First-principles data

tetragonal Co3MnTi4 in P4/mmm, #123 | r2SCAN meta-GGA | d(log moment)/d(log volume) 3.03 | bulk modulus (K) 168 GPa
monoclinic C6H14O in C2/m, #12 | r2SCAN+rVV10 | hole effective mass along the b axis 3.0 m_e | c-axis hole mass m_h,c 5.2 m_e
monoclinic Sc6As5Se in C2/m, #12 | r2SCAN meta-GGA | nearest-neighbour bond length d(Sc–As) 2.69 Å | nearest-neighbour bond length d(Sc–Se) 2.78 Å
orthorhombic HgCs2BrCl3 in Immm, #71 | r2SCAN+rVV10 | theoretical minimum direct energy gap 2.82 eV | theoretical fundamental gap including spin–orbit effects 1.42 eV
Ba4Bi2O in I4mm | r2SCAN+rVV10 | energy above hull (E_hull) 0.0 meV/atom | cohesive energy 4.14 eV/atom | calculated density 6.29 g/cm^3 | DFT+SOC formation energy -1.715 eV/atom
tetragonal Pd5MgCeP2 in P4/mmm, #123 | r2SCAN meta-GGA | magnetic moment on the cerium atom 0.91 Bohr magnetons
GdZnSn2 in P4/nmm | r2SCAN meta-GGA | bulk modulus 65 GPa
monoclinic CuAgPO4 in P21/c, #14 | r2SCAN meta-GGA | Néel temperature 15 K | mean-field ordering temperature 60 K | Weiss temperature θ_W -47 K | magnon energy bandwidth 27 meV | maximum magnon velocity v_max 11 km s⁻¹ | minimum magnon velocity v_min 2.1 km s⁻¹
monoclinic SnBa2S4 in P21/c, #14 | r2SCAN+rVV10 | modulus of rigidity 14.0 GPa | tensile modulus 37.4 GPa | Poisson's ratio ν 0.34 | calculated density 4.31 g/cm^3 | bulk modulus (K) 38.2 GPa | Ranganathan–Ostoja-Starzewski anisotropy index 2.4; vs measured: density = 4.24 g/cm³ (α, monoclinic, X-ray diffraction)
triclinic Cu(C2SO4F3)2·4H2O in P-1, #2 | HSE06 hybrid DFT | theoretical E_gap 4.63 eV
KInPuCl5 in P-1 | r2SCAN+rVV10 shifted to the HSE06 gap | n(0) 1.74 | high-frequency dielectric constant 3.04 | n(589 nm) 1.77 | long-wavelength refractive-index anisotropy 0.021 | birefringence Δn at 589 nm 0.021 | reciprocal dispersive power 35
Sc4SiAsTe2 in P2/m | r2SCAN meta-GGA | stiffness matrix element C44 58.7 GPa | stiffness matrix element C55 58.3 GPa | stiffness matrix element C66 50.8 GPa | stiffness matrix element C15 -14.6 GPa | stiffness matrix element C25 14.9 GPa | stiffness matrix element C35 -0.1 GPa
SrZrGe2O7 in C2 | r2SCAN meta-GGA | stiffness matrix element C11 232 GPa | stiffness matrix element C12 76.5 GPa | stiffness matrix element C13 97.1 GPa | stiffness matrix element C22 153 GPa | stiffness matrix element C23 105 GPa | stiffness matrix element C33 187 GPa
tetragonal Ag3NiTi8 in P4/mmm, #123 | r2SCAN meta-GGA | nickel electric field gradient (V_zz) -1.75 ×10²¹ V/m² | EFG asymmetry (Ni) 0.00 | Ni quadrupolar coupling constant C_Q (absolute value) 6.87 MHz | frequency of the uppermost Ni NQR line 3.43 MHz
tetragonal CuPd5Ni2 in I4/mmm, #139 | r2SCAN meta-GGA | maximum local spin magnetic moment μ_spin within a sphere 1.12 Bohr magnetons | energy of the most stable non-altermagnetic spin configuration with respect to the most stable altermagnetic one -71 meV per magnetic atom
SrNiIrAs2 in I-4m2 | r2SCAN meta-GGA | interband ε_2 at 0.5 eV 41 | interband ε_2 at 0.75 eV 29 | interband ε_2 at 1 eV 22 | interband ε_2 at 1.25 eV 18 | interband ε_2 at 1.5 eV 13 | interband ε_2 at 2 eV 9.9
rhombohedral VCr2GaO6 in R3, #146 | r2SCAN+U | modulus of rigidity 103 GPa | tensile modulus 270 GPa | Poisson's ratio ν 0.31 | calculated density 5.41 g/cm^3 | bulk modulus (K) 232 GPa | Ranganathan–Ostoja-Starzewski anisotropy index 0.03
Y5V2O12 in C2/m | HSE06 hybrid DFT | magnitude of the largest V magnetic moment within atomic spheres 0.42 Bohr magnetons
Sr2FeAuO6 in C2/m | r2SCAN meta-GGA | Weiss temperature θ_W -423 K
KNa3Pa2S6 in C2/m | r2SCAN meta-GGA | energy above hull (E_hull) 67 meV/atom | cohesive energy 4.59 eV/atom | calculated density 4.22 g/cm^3 | DFT+SOC formation energy -1.704 eV/atom
orthorhombic In4PtEu in Cmcm, #63 | r2SCAN meta-GGA (remark: metallic, and in good metals electrons carry most of the heat) | bulk/shear modulus ratio 2.13 | compressional wave velocity 3.41 km s⁻¹ | transverse wave speed c_T 1.83 km s⁻¹ | average elastic wave velocity v_m 2.04 km s⁻¹ | Debye temperature 211 K | minimal lattice thermal conductivity (k_min) 0.47 W/m-K
monoclinic Sn2ZnCa8 in C2/m, #12 | r2SCAN meta-GGA | total spin magnetic moment with spin-orbit coupling 1.10 μB per formula unit
monoclinic RuLaO4F in C2/m, #12 | HSE06 hybrid DFT | magnitude of the largest Ru magnetic moment within atomic spheres 0.79 Bohr magnetons | magnitude of the largest O magnetic moment within atomic spheres 0.19 Bohr magnetons
CoNb2(P2O7)3 in P21/c | r2SCAN+U | stiffness matrix element C46 5.6 GPa
tetragonal Pt2IrHf in P4/mmm, #123 | r2SCAN meta-GGA | bulk modulus 268 GPa
C8H12N2O2 in P21/c | r2SCAN+rVV10 shifted to the HSE06 gap | n(0) 1.84 | high-frequency dielectric constant 3.40 | n(589 nm) 1.94 | long-wavelength refractive-index anisotropy 0.381 | birefringence Δn at 589 nm 0.482 | reciprocal dispersive power 9.5
rhombohedral Ag8SeCl6 in R-3, #148 | r2SCAN meta-GGA | density of states effective mass for electrons 0.24 m_e | effective density of states in the conduction band at 300 K 2.9e+18 per cm³ | energy distance from the lowest conduction band to the next 3.11 eV | hole eff. mass 2.3 m_e | m_dh* 5.8 m_e | effective density of states in the valence band at 300 K 3.5e+20 per cm³
Ag3GeS4 in I-42m | r2SCAN meta-GGA | nearest-neighbour bond length d(Ge–S) 2.23 Å | nearest-neighbour bond length d(Ag–S) 2.51 Å
trigonal ScYCSe in P-3m1, #164 | r2SCAN meta-GGA | Bader volume averaged over Y sites 14.3 Å³ | Bader volume averaged over Sc sites 10.4 Å³ | Bader volume averaged over C sites 20.2 Å³ | Bader volume averaged over Se sites 28.4 Å³
hexagonal PtRb5As2 in P63/mmc, #194 | r2SCAN+rVV10 | plasma frequency ω_p 0.55 eV | Fermi-surface rms average of v_F 1.42 ×10⁵ m/s | ρ·λ 239 ×10⁻¹⁶ Ω m² | minimum plasma energy ħω_p 0.23 eV | maximum plasma frequency 0.66 eV | ρλ product along the best axis 170 ×10⁻¹⁶ Ω m²
tetragonal Cu8Ge in I4/mmm, #139 | r2SCAN meta-GGA | real dielectric function ε_1(633 nm) -14 | imaginary part of the dielectric constant at a wavelength of 633 nm 7.4
orthorhombic In4Au2Pr in Pnma, #62 | r2SCAN meta-GGA | number of electrons in occupied 5p states per In atom 2.1 | band center ε_5p − E_F of occupied In states -3.38 eV